DFT results

HfMo (Pm-3m) / DFT (PBE) / formation energy per atom 0.0 eV per atom
Cs2Sr9Te9 (I4/mmm), spin-unpolarized / r2SCAN+rVV10 / formation energy per atom -1.8 eV per atom